Calculated properties

rhombohedral CsWF7 [R3] by HSE06 → calculated band gap 6.44 eV
tetragonal GdIr4B4 [P42/n] by r2SCAN → density 13.99 g/cm³, energy above competing phases -46 meV/atom, cohesive energy 6.98 eV/atom, states at Fermi level 0.24 per eV per atom
hexagonal SrCa2(O2)3 [P63/mmc] by r2SCAN → formation energy -1.99 eV/atom
tetragonal LiYVO4 [P-421m] by r²SCAN+U → largest atomic moment 0.71 μB, magnetisation 0.00 T, lead of parallel spins over the best other order -54 meV per magnetic atom
D03 Fe3Be [Fm-3m] by r2SCAN → volume 10.9 Å³/atom
cubic EuAl2 [Fd-3m] by r2SCAN → density 5.26 g/cm³, energy above competing phases -33 meV/atom, cohesive energy 3.56 eV/atom, states at Fermi level 0.75 per eV per atom [experiment: density = 5.098 g/cm³ (X-ray density)]
trigonal La2O2Se [P-3m1] by r2SCAN → formation energy -3.41 eV/atom
ThGeOTe2 [R-3m] by r²SCAN+rVV10 → calculated band gap 0.00 eV
tetragonal GdNi2Si2 [I4/mmm] by r2SCAN → shear modulus 76 GPa, Young's modulus 194 GPa
orthorhombic Sr2LaInSe4 [Cmmm] by r²SCAN+rVV10 → formation energy -1.95 eV/atom
rhombohedral Mn3Cr3Se8 [R-3m] by r²SCAN+rVV10 → formation energy -0.86 eV/atom
BaHfN2 [P4/nmm], (001) surface, against: water by HSE06, with the vacuum from r²SCAN → ionisation energy by HSE06 2.41 eV, electron affinity by HSE06 0.10 eV
rhombohedral BaPb2TeO6 [R-3] by r2SCAN → electronic permittivity by r2SCAN 4.48
CsC2N3 [P1] by r²SCAN+rVV10 → energy above competing phases -6 meV/atom
cubic K2LiAlH6 [Fm-3m] by PBE → formation energy -0.27 eV/atom
cubic Zr6VSiC2 [Fm-3m] by PBE → largest atomic moment 2.36 μB, magnetisation 0.18 T, size of the spin polarisation at Fermi level 43 %, lead of parallel spins over the best other order 21 meV per magnetic atom
hexagonal CsNi3Sn4Ge [P6/mmm] by r2SCAN → magnetic moment 0.00 μB/atom
Gd2NCl3 [Ibam] by PBE → magnetic moment 0.00 μB/atom
monoclinic KMn2O4 [P21/m] by r2SCAN → largest atomic moment 3.20 μB, magnetisation 0.00 T, lead of parallel spins over the best other order -31 meV per magnetic atom
tetragonal LuCo4B4 [P42/n] by r2SCAN → volume 9.8 Å³/atom
tetragonal ScIr2Si2 [I4/mmm] by r2SCAN → density 10.33 g/cm³, cohesive energy 6.58 eV/atom, states at Fermi level 0.378 per eV per atom
monoclinic Mg3TeSeS [P21] by r²SCAN+rVV10 → magnetic moment 0.00 μB/atom
tetragonal MgCoB [P4/nmm] by PBEsol → volume 11.4 Å³/atom
hexagonal AgHg2O2Cl [P6222] by r²SCAN+rVV10 → magnetic moment 0.00 μB/atom